Within r2SCAN, Chevrel-phase SrMo6S8 is found to have a real permittivity ε′ at 633 nm of 19 and an absorptive part ε_2 of the complex permittivity for 633 nm light of 5.2.
Within HSE06, Mg4P2O in I4/mmm is found to have a computed band gap of 2.24 eV.
Within r2SCAN, Y2NiRh3 in P63/mmc is found to have an enthalpy of formation of -0.65 eV/atom.
Y2NiIr3 in R-3m was studied in r2SCAN, where its average partial charge on yttrium by Bader partitioning equals 1.68 e, its average partial charge on nickel by Bader partitioning equals -0.16 e and its average partial charge on iridium by Bader partitioning equals -1.07 e.